{"compound": "monoclinic AuCuF6", "space_group": "P21/c, no. 14", "method": "r²SCAN", "rms displacement along one axis at 298 K (Cu) [Å]": 0.080, "rms displacement along one axis at 298 K (Au) [Å]": 0.077, "rms displacement along one axis at 298 K (F) [Å]": 0.121}
{"compound": "rhombohedral IrMn3Zr2", "space_group": "R-3m, no. 166", "method": "r²SCAN", "field gradient Vzz (Ir) [×10²¹ V/m²]": -7.17, "field gradient's asymmetry (Ir)": 0.58, "quadrupole coupling size (Ir) [MHz]": 141, "highest NQR line (Ir) [MHz]": 74.6}
{"compound": "tetragonal CoNi3Ti8", "space_group": "P4/mmm, no. 123", "method": "r2SCAN+SOC", "orbital moments (spins along c, Co) [μB]": 0.040}
{"compound": "monoclinic Ag2CdGeSe2Te2", "space_group": "C2, no. 5", "system": "Mn(Ge) center, in the growth that favours it most", "method": "r2SCAN+rVV10 with HSE06 band edges", "remark": "further charges may be stable", "formation energy with Fermi level at valence band top (charge 0) [eV]": 1.37}
{"compound": "tetragonal AuCuZn2", "space_group": "I4/mmm, no. 139", "method": "r²SCAN", "field gradient Vzz (Au) [×10²¹ V/m²]": 2.28, "field gradient's asymmetry (Au)": 0.00}
{"compound": "Ni5Pt6Sb", "space_group": "Immm", "method": "r2SCAN+SOC", "orbital moments (spins along a, Sb) [μB]": -0.005, "orbital moments (spins along c, Sb) [μB]": -0.007}
{"compound": "1L WSe2 covered by Sc0.8Ho0.2O1.09N0.27", "method": "r²SCAN", "remark": "a learned potential made the glass; this method failed its lab check", "insulator density [g/cm³]": 4.913, "insulator's optical permittivity": 4.816}
{"compound": "orthorhombic Cu2GeSe4Sr", "space_group": "Ama2, no. 40", "method": "r²SCAN", "rms displacement at 298 K (Sr, a) [Å]": 0.113, "rms displacement at 298 K (Sr, b) [Å]": 0.109, "rms displacement at 298 K (Sr, c) [Å]": 0.130, "rms displacement at 298 K (Cu, a) [Å]": 0.119, "rms displacement at 298 K (Cu, b) [Å]": 0.141, "rms displacement at 298 K (Cu, c) [Å]": 0.125}
{"compound": "orthorhombic B5CaF3O7", "space_group": "Cmc21, no. 36", "system": "at 600 K", "method": "r²SCAN", "four phonon percent of heat carrying phonons scattering": 10, "tunnelling percent of conductivity": 40}
{"compound": "orthorhombic IrTi", "space_group": "Cmcm, no. 63", "method": "r²SCAN", "field gradient Vzz (Ir) [×10²¹ V/m²]": 3.90, "field gradient's asymmetry (Ir)": 0.13, "quadrupole coupling size (Ir) [MHz]": 76.9, "highest NQR line (Ir) [MHz]": 38.6}
{"compound": "trigonal ordered Cd0.2Zn0.8S", "space_group": "P3m1, no. 156", "system": "p-type carriers", "method": "r2SCAN+SOC", "highest power factor over relaxation time (300 K) [×10¹⁰ W/(m K² s)]": 3.4, "highest power factor over relaxation time (600 K) [×10¹⁰ W/(m K² s)]": 7.5, "highest power factor over relaxation time (900 K) [×10¹⁰ W/(m K² s)]": 17}
{"compound": "Y2Ni3AuSi4", "space_group": "P-4m2", "system": "197Au Mössbauer spectrum", "method": "r²SCAN", "quadrupole splitting (Au) [mm/s]": -0.62, "field gradient Vzz (Au) [×10²¹ V/m²]": -5.85, "field gradient's asymmetry (Au)": 0.00}
{"compound": "tetragonal PtRhSc2", "space_group": "P4/mmm, no. 123", "method": "r²SCAN", "field gradient Vzz (Pt) [×10²¹ V/m²]": 2.05, "field gradient's asymmetry (Pt)": 0.00}
{"compound": "CH6Br3MnP", "space_group": "P1", "method": "r²SCAN", "mean field temperature [K]": 115, "Curie Weiss temperature [K]": -119}
{"compound": "tetragonal CoIn5", "space_group": "I4/mcm, no. 140", "method": "r²SCAN", "energy above hull [meV/atom]": 65}
{"compound": "HgCdTe2", "space_group": "Pmn21", "system": "Mn on Cd's site, in the growth that favours it most", "method": "r2SCAN+rVV10 with HSE06 band edges", "formation energy with Fermi level in mid gap [eV]": 0.06}
{"compound": "orthorhombic IrO8Sc2Y", "space_group": "Cmmm, no. 65", "system": "193Ir Mössbauer resonance", "method": "r²SCAN", "quadrupole splitting (Ir) [mm/s]": -2.16, "field gradient Vzz (Ir) [×10²¹ V/m²]": -14.0, "field gradient's asymmetry (Ir)": 0.07}
{"compound": "MnSbF4", "space_group": "I41/amd", "method": "r2SCAN+SOC", "orbital moments (spins along c, Mn) [μB]": 0.003, "orbital moments (spins along a, Mn) [μB]": 0.001, "orbital moments (spins along a, Sb) [μB]": -0.056}
{"compound": "tetragonal IrScSi3", "space_group": "I4mm, no. 107", "method": "r²SCAN", "field gradient Vzz (Ir) [×10²¹ V/m²]": -8.73, "field gradient's asymmetry (Ir)": 0.00}
{"compound": "monoclinic CoIr2La6", "space_group": "P21/c, no. 14", "method": "r²SCAN", "quadrupole coupling size (Ir) [MHz]": 457, "highest NQR line (Ir) [MHz]": 228}
{"compound": "RbBiCr4O14", "space_group": "P21/c", "system": "O vacancy, site 4e at 0.13 0.22 0.87", "method": "HSE", "remark": "further charges may be stable", "transition level above valence band (+2/+1) [eV]": 1.54, "transition level below conduction band (+2/+1) [eV]": 1.88, "transition level above valence band (+1/0) [eV]": 2.07, "transition level below conduction band (+1/0) [eV]": 1.35}
{"compound": "tetragonal Au2BaF8", "space_group": "I422, no. 97", "method": "r²SCAN", "field gradient Vzz (Au) [×10²¹ V/m²]": -20.9, "field gradient's asymmetry (Au)": 0.00}
{"compound": "tetragonal BaMoO4(112)/rhombohedral Ge4As2Te7(0001) junction", "method": "r2SCAN+rVV10 with HSE06 band edges", "valence offset (film less substrate) [eV]": -3.60, "conduction offset (film less substrate) [eV]": 1.80}
{"compound": "ScIr2Ga", "space_group": "P4/mmm", "method": "r²SCAN", "field gradient Vzz (Ir) [×10²¹ V/m²]": -14.6, "field gradient's asymmetry (Ir)": 0.00}
{"compound": "hexagonal H9Ir2K3", "space_group": "P63/mmc, no. 194", "system": "193Ir Mössbauer resonance", "method": "r²SCAN", "quadrupole splitting (Ir) [mm/s]": -3.37, "field gradient Vzz (Ir) [×10²¹ V/m²]": -21.8, "field gradient's asymmetry (Ir)": 0.00}
{"compound": "TlZr2(PO4)3", "space_group": "R-3c", "system": "at 300 K", "method": "r²SCAN", "frequency below which heat is carried in 100 nm grains (50%) [cm-1]": 122}
{"compound": "VPd8Cu2", "space_group": "C2/m", "method": "r2SCAN+SOC", "magnetic anisotropy constant [MJ/m³]": 0.61, "magnetic anisotropy energy [meV per magnetic atom]": 0.59}
{"compound": "MgMo2O4", "space_group": "Fd-3m", "method": "r2SCAN+U", "rms displacement along one axis at 0 K (Mg) [Å]": 0.049, "rms displacement along one axis at 0 K (Mo) [Å]": 0.033, "rms displacement along one axis at 0 K (O) [Å]": 0.053}
{"compound": "orthorhombic Ba4InIrO8", "space_group": "Cmmm, no. 65", "method": "r²SCAN", "field gradient Vzz (Ir) [×10²¹ V/m²]": 25.4, "field gradient's asymmetry (Ir)": 0.01}
{"compound": "tetragonal DyNbO4", "space_group": "I41/a, no. 88", "system": "W(Nb) center, in the growth that favours it most", "method": "r2SCAN with HSE06 band edges", "formation energy with Fermi level at valence band top (charge +1) [eV]": -3.68, "formation energy with Fermi level at valence band top (charge 0) [eV]": 0.51, "formation energy with Fermi level at valence band top (charge -1) [eV]": 5.59}
{"compound": "SrMgGe", "space_group": "Pnma", "method": "HSE06+SOC", "undoped Seebeck coefficient (c, 300 K) [μV/K]": 132}
{"compound": "monoclinic ClGdMoO4", "space_group": "C2/m, no. 12", "method": "r²SCAN", "rms displacement along one axis at 0 K (Gd) [Å]": 0.033, "rms displacement along one axis at 0 K (Mo) [Å]": 0.035, "rms displacement along one axis at 0 K (O) [Å]": 0.066, "rms displacement along one axis at 0 K (Cl) [Å]": 0.063}